Calculated properties

With r2SCAN+rVV10//rev-vdW-DF2, we obtain for *CH₃CO → *CH₃C + *O over Ir(100) (remark: the same calculation in rev-vdW-DF2 missed its lab check) an activation energy (Ea) relative to the adsorbed reactant state of 0.60 eV.
With rev-vdW-DF2, we obtain for the reaction Mo(PhEt)2* → Mo(cyclo[C(CHCH3)CHCHCHCHCH])(PhEt)* + H* on Mo(321) precovered with 5.4 CO per nm² (1.67 nm² cell, PhEt: ethylbenzene) (remark: this method missed its lab check on clean surfaces' barriers; an adsorbate's ring lies on the surface, and has nearly left its metal; the barrier may be too low, as DFT didn't follow the whole path) an activation energy (Ea) relative to the adsorbed reactant state of 0.71 eV.